Calculated properties

* TiN (100), bare, reaction [C2H5S]* + Mo(CO)6 → [C2H5S]Mo(CO)5* + CO at a full inhibitor layer of ethanethiol (bound by EtSH → C2H5S* + ½ H2; 5.0 per nm²), 1.78 nm² surface unit cell, gas-phase pressure of 10 Pa: transition-state theory on rev-vdW-DF2//r²SCAN+rVV10 (remark: not checked against measurements; an unconfirmed saddle; other bonds change too; with estimated vibrations) log10(k_rev/s⁻¹) at 250 °C 7.0, log10 of the reactive sticking probability at 250 °C -19.5
* Mo (110), bare, reaction C3H9Si* → CH3* + C2H6Si* at a full inhibitor layer of (diethylamino)trimethylsilane (bound by SiMe3(NEt2) → C4H10N* + SiC3H9*; 1.3 per nm²), 1.54 nm² supercell: transition-state theory on rev-vdW-DF2//r²SCAN+rVV10 (remark: r2SCAN+rVV10 missed its lab check on layers' densities and losses; the products may lie far above their lowest places; with estimated vibrations) log10(k_rev/s⁻¹) at 250 °C 9.1